DFT results

P42/nmc-phase Hf0.5Zr0.5O2 with 6.25% La and 3.12% Ge cation substitution, compensated by vacancies on 1.56% of the O sites, stress-free, Zr15Hf14La2GeO63 SQS supercell, one configuration by r²SCAN+rVV10 => effective coordination number of La 7.8, mean bond length of La 2.428 Å, effective coordination number of Hf 6.7, mean bond length of Hf 2.142 Å, effective coordination number of Zr 6.5, mean bond length of Zr 2.144 Å
α-cristobalite SiO2(101) with 4.9 Q3 silanols (single Si-OH) per nm², reaction O-Si(SiCl3)Cl2* + NH3 → O-Si(SiCl3)Cl(NH2)* + HCl (co-reactant's ligand exchange; following O-H* + Si2Cl6 → O-Si(SiCl3)Cl2* + HCl; the grafted Si is bonded to one O of the surface; SiCl3 = trichlorosilyl), cell cross-section 1.63 nm² parallel to the surface by ωB97M-V//r²SCAN+rVV10 (remark: r2SCAN+rVV10 missed its lab check on barriers; the saddle covers only part of the step) => activation barrier (from the adsorbed state) 0.61 eV, transition-state energy (relative to the separated reactants) -0.25 eV, reverse barrier (from an intermediate) 0.53 eV, overall barrier (largest rise from any state to a later one, desorption included) 1.03 eV
fluorine-passivated Si(100)-2×1 surface with one fluorine atom on each dimer atom, etch step (*Si)2(*SiF)SiF + HF(g) → (*Si)2SiF2 + *SiHF (HF breaking the Si-Si dimer bond; doped with As; As in place of a subsurface Si, two bonds from the site), computational cell spanning 1.18 nm² in the surface plane by HSE06-D3(BJ)//r²SCAN+rVV10 (remark: a state is metallic, and so sensitive to the k-mesh; its electronic state is in doubt; its k-points omit Γ, so the gap may be too wide) => calculated gap of the thin slab with its surface states (before the step) 0.00 eV, calculated gap of the thin slab with its surface states (at the transition state) 0.00 eV
S substituting for Ti at the metastable form of the coincidence interface of C54 TiSi2(001) with N-terminated TiN(111), solute density one per 1.38 nm², 7:19 coincidence cell, 4.2° rotation, TiN strained by -3.1% and -3.6%, cell setting with a shortest and c longest by DFT (r2SCAN) (remark: not checked against measurements; an idealized interface, with no sites tried inside the TiN; the clean interface may be only metastable; the fracture surfaces are metastable; the conductor would break within itself first) => free-surface segregation energy from a substitutional site in bulk TiSi2 (negative if bound) (solute on the TiSi2 fracture surface) -7.70 eV